Simulation summary

Formula & Space group & Theory & Result \\
\hline
RbTl$_2$I$_3$ & P$\bar{3}$m1, trigonal & r2SCAN & bulk modulus K 16 GPa \\
Na$_2$Ga$_4$Th$_4$N$_5$(0001) slab & P$\bar{3}$m1, trigonal & r2SCAN+rVV10 & surface energy per unit area 0.28 J/m² \\
NiPt$_2$Te$_3$ & C2/m, monoclinic & r2SCAN & ρ 9.72 g/cm³; E$_{hull}$ (compound itself excluded from the hull) 136 meV/atom; cohesive energy 4.02 eV per atom; density of states at the Fermi level 0.56 per eV per atom \\
Cs$_2$C$_{14}$As$_3$(010) slab & P$\bar{1}$, triclinic & r2SCAN+rVV10 & surface energy per unit area 0.12 J/m² \\